VNbO₄ (vanadium niobium oxide) (#113), ferromagnetic (100) planes stacked antiferromagnetically; PBEsol; total magnetic moment per atom 0.00 Bohr magnetons per atom
La₄Al₃FeO₁₂ (lanthanum aluminum iron oxide) (#229), (001)-plane biaxial strain: +2.4%, cell clamped out of plane; LDA; total magnetic moment per atom 0.25 Bohr magnetons per atom
lithium nitridoferrate(III) (#72), +2.4% axial strain in the [010] direction; LDA; total magnetic moment per atom 0.03 Bohr magnetons per atom
Ba₂RuTaO₆ (barium ruthenium tantalum oxide) (#123), biaxially strained by +3% in the (001) plane; PBEsol; total magnetic moment per atom 0.13 Bohr magnetons per atom
Rb₃CrF₇ (rubidium chromium fluoride) (#127); r2SCAN; total magnetic moment per atom 0.18 Bohr magnetons per atom
CuAuO₂ (copper gold oxide) (#166), at 6 GPa; r2SCAN; total magnetic moment per atom 0.41 Bohr magnetons per atom
SrMgNi₄O₈ (strontium magnesium nickel oxide) (#119), ferromagnetic order; mBJ; total magnetic moment per atom 0.29 Bohr magnetons per atom
SnVS₂Se₂ (#156), biaxially strained by +2.25% in the (0001) plane; rev-vdW-DF2; total magnetic moment per atom 0.17 Bohr magnetons per atom